gold (100) surface, bare before adsorption, with 3.0 × 10¹⁴ Cl atoms/cm² adsorbed, A = 1.34 nm² per surface cell
functional: r2SCAN+rVV10
remark: from a provisional projection
mean ICOHP per Cl–Au bond, added Cl with 2 Au neighbours: -1.58 eV
ICOBI-derived mean bond order of Cl–Au bonds formed by added Cl having 2 Au in the first coordination shell: 0.25